Calculated properties

Q: What does DFT-LDA give for BaBi in C2/m (remark: doubtful: it includes the strain energy of another functional's geometry)?
A: The ΔEf is -0.88 eV per atom.

Q: What does RPA@r2SCAN give for BiGaO2S in P4mm?
A: The ΔEf is -1.41 eV per atom.

Task: estimate the HSE result for Cs3TeO4F in P-43m.
Answer: ΔEf -1.68 eV per atom

Task: estimate the r2SCAN+D4 result for K2BiIO6 in Fm-3m (remark: doubtful: it includes the strain energy of another functional's geometry).
Answer: ΔEf -1.31 eV per atom

Q: What does rVV10 give for Mg2ZrPt4Ge in P4/mmm?
A: The ΔEf is -0.74 eV per atom.

Q: What does DFT-LDA give for Hf3TiCN3 in I4mm (remark: doubtful: it includes the strain energy of another functional's geometry)?
A: The ΔEf is -1.91 eV per atom.

Task: estimate the PBEsol+D3(BJ) result for MgHg3S2Te2 in Amm2.
Answer: ΔEf -0.35 eV per atom

Task: estimate the GGA-PBEsol result for KSnAs in R3m.
Answer: ΔEf -0.38 eV per atom

Task: estimate the vdW-DF-C09 result for Fe2Pt2Al in C2/m (remark: doubtful: it includes the strain energy of another functional's geometry).
Answer: ΔEf -0.41 eV per atom

Task: estimate the DFT-LDA result for Pb2Fe2OS2F2 in I4/mmm (remark: doubtful: it includes the strain energy of another functional's geometry).
Answer: ΔEf -1.25 eV per atom

Q: What does MACE-MPA-0 (machine-learned potential) give for Al2GaSbAs2 in P1?
A: The ΔEf is -0.33 eV per atom.

Q: What does r2SCAN+rVV10 give for Mn2SiSe4 in Cmmm?
A: The ΔEf is -0.68 eV per atom.

Q: What does PET-OMat-S (machine-learned potential) give for Co4As3PSeS3 in R3?
A: The ΔEf is -0.45 eV per atom.

Q: What does GGA-PBEsol give for PdIrGe2 in Pmc21?
A: The ΔEf is -0.45 eV per atom.

Q: What does HSE give for Li4Hf2ZnIn5 in I4/mmm?
A: The ΔEf is -0.26 eV per atom.

Q: What does r2SCAN+rVV10 give for Sn2SeS3 in C2 (remark: doubtful: it relaxed to a cell whose proportions differ from the given one's by over 8%)?
A: The ΔEf is -0.46 eV per atom.

Task: estimate the HSE result for TiMo2AlC2 MAX phase.
Answer: ΔEf -0.55 eV per atom

Q: What does WC give for Ti3Pt3Ge2Si in P3m1 (remark: doubtful: it includes the strain energy of another functional's geometry)?
A: The ΔEf is -0.91 eV per atom.

Q: What does r²SCAN give for RbKSe6At2 in R3?
A: The ΔEf is -0.42 eV per atom.

Q: What does HSE give for Tl2CdF4 in I4/mmm?
A: The ΔEf is -2.00 eV per atom.

Task: estimate the SCAN result for GaAl3As2Sb2 in P-4m2 (remark: doubtful: it includes the strain energy of another functional's geometry).
Answer: ΔEf -0.37 eV per atom

Task: estimate the vdW-DF-C09 result for NaIH6 in R-3m.
Answer: ΔEf 0.59 eV per atom

Task: estimate the OFR2 result for Ti4CdC2P in P-6m2.
Answer: ΔEf -0.88 eV per atom

Experiment gives TaSi2 (P6222) a formation enthalpy of -28 kcal/mol (approximate value).
Q: What does HSE give for TaSi2 in P4/nmm (remark: doubtful: it includes the strain energy of another functional's geometry)?
A: The ΔEf is -0.40 eV per atom.

Q: What does SG4 give for Rb3TeH in Pm-3m?
A: The ΔEf is -0.60 eV per atom.

Q: What does SOGGA11 give for Ta3MoN4 in P-6m2?
A: The ΔEf is -1.02 eV per atom.

Task: estimate the r²SCAN result for Ru4ZrGe3 in Im-3m.
Answer: ΔEf -0.39 eV per atom

Q: What does GGA-PBEsol give for Cs2SeN2 in R-3m?
A: The ΔEf is -0.67 eV per atom.

Q: What does GGA-PBEsol give for Bi2Ga2AlSb5 in R3m?
A: The ΔEf is 0.09 eV per atom.

Task: estimate the GAM result for Cu4Al in Cmmm.
Answer: ΔEf 0.25 eV per atom

Task: estimate the r²SCAN result for Nb2VIr in Ama2.
Answer: ΔEf -0.46 eV per atom

Task: estimate the SevenNet-0 (machine-learned potential) result for Rb5TlC2O6F2 in Pm.
Answer: ΔEf -1.88 eV per atom